{"formula": "hexagonal Sc₃PdAl₃Si₂", "sg": "P6̄2m, hexagonal", "case": "(101̄0) face, d_slab = 11.4 Å", "xc": "r2SCAN+D3(BJ)", "computed Eg [eV]": 0.00}
{"formula": "orthorhombic bismuth oxysulfide", "sg": "Pnnm, orthorhombic", "xc": "HSE06 hybrid DFT", "computed Eg [eV]": 1.60}
{"formula": "Pb5SSe2Te2", "sg": "C2/m", "case": "(010) surface, 8.8 Å film", "xc": "revTPSS", "computed Eg [eV]": 1.17}
{"formula": "orthorhombic Ba₂IrO₃", "sg": "Immm, orthorhombic", "case": "(010) face, d_slab = 4.0 Å", "xc": "DFT (PBEsol)", "computed Eg [eV]": 0.00}
{"formula": "Au4Cu5Zn", "case": "(100) film, about 13 Å thick (on the ordered crystal's own axes), with Pt for the outermost Au", "xc": "DFT (PBEsol)", "computed Eg [eV]": 0.00}
{"formula": "hexagonal Sc₄GaGeC₂", "sg": "P6̄m2, hexagonal", "case": "(112̄0) face, d_slab = 4.9 Å", "xc": "DFT (PBEsol)", "computed Eg [eV]": 0.00}
{"formula": "tetragonal FeCo₂Pt", "sg": "P4mm, tetragonal", "case": "(110) face, d_slab = 7.4 Å", "xc": "optB86b-vdW", "computed Eg [eV]": 0.00}
{"formula": "Y3Pd3Ag2", "sg": "P63/mcm", "case": "(10-11) surface, 8.8 Å film", "xc": "HSE06 hybrid DFT", "computed Eg [eV]": 0.00}
{"formula": "trigonal Hf₂CN₄", "sg": "P3̄m1, trigonal", "case": "(112̄0) face, d_slab = 8.8 Å", "xc": "HISS+SOC", "computed Eg [eV]": 3.46}
{"formula": "CsUAuSe3", "sg": "Cmcm", "case": "(110) surface, 12.0 Å film", "xc": "r2SCAN meta-GGA", "computed Eg [eV]": 0.53}
{"formula": "orthorhombic Sr₃PtAlIn₂Sn₂", "sg": "Amm2, orthorhombic", "xc": "DFT-LDA", "computed Eg [eV]": 0.00}
{"formula": "alpha-molybdenum monoboride", "case": "(100) face, d_slab = 6.2 Å", "xc": "HSE06 hybrid DFT", "computed Eg [eV]": 0.00, "experimental value": "bulk MoB (α, I41/amd): band gap = 0 eV (metallic, no gap)"}